First-principles data

HgSnGeAs<sub>2</sub> (0 1 3) in Imma, orthorhombic was studied in r2SCAN+rVV10, where its surface energy σ equals 0.56 J/m2.
Sr<sub>2</sub>NbMoO<sub>6</sub> in P2<sub>1</sub>/c, monoclinic was studied in DFT (r2SCAN), where its E<sub>f</sub> equals -2.92 eV/atom.
The (100) surface of Zr4V3CrAs4 in P21/m was studied in DFT (r2SCAN), where its surface energy σ equals 1.93 J/m2.
Within hybrid DFT (HSE06), Sb2SiTe4 in R-3m (remark: without spin-orbit coupling) is found to have a calculated band-gap energy of 0.28 eV.
Within r2SCAN+rVV10, FeRuP<sub>3</sub> in Cmc2<sub>1</sub>, orthorhombic is found to have an E<sub>f</sub> of -0.45 eV/atom.
Ca<sub>4</sub>Y<sub>2</sub>Mn<sub>3</sub>Al<sub>9</sub> in P-3m1, trigonal was studied in DFT (r2SCAN), where its crystal density equals 3.34 g/cm3, its energy above the convex hull of competing phases equals 9 meV per atom, its E<sub>coh</sub> equals 3.63 eV/atom and its electronic DOS g(E<sub>F</sub>) equals 0.41 per eV per atom.
A (1 0 0) slab of NbO(PO<sub>4</sub>) in P4<sub>1</sub>2<sub>1</sub>2, tetragonal was studied in DFT (r2SCAN), where its surface energy σ equals 0.89 J/m2.
Within r2SCAN+rVV10, Pd2Au2MoTe5 in P-1 (no spin) is found to have a cell volume per atom of 23.7 Å³/atom.
Within DFT (r2SCAN), ordered Ba<sub>0.5</sub>Ca<sub>0.5</sub>S in R-3m, rhombohedral is found to have a cell volume per atom of 27.9 Å³/atom.
CuNbO3(CO2) in P1 was studied in r2SCAN+rVV10, where its crystal density equals 3.69 g/cm3, its energy above the convex hull of competing phases equals 72 meV per atom and its E<sub>coh</sub> equals 5.95 eV/atom.
SiO in C2 was studied in DFT (r2SCAN), where its crystal density equals 2.41 g/cm3, its energy above the convex hull of competing phases equals 49 meV per atom and its E<sub>coh</sub> equals 5.97 eV/atom. When SiO (phase not stated) is measured, the density is 2.1 g/cm³.
Within DFT (r2SCAN), SrScO<sub>2</sub> in C2/c, monoclinic is found to have a crystal density of 3.68 g/cm3, an energy above the convex hull of competing phases of 45 meV per atom, an E<sub>coh</sub> of 6.02 eV/atom and an electronic DOS g(E<sub>F</sub>) of 0.08 per eV per atom.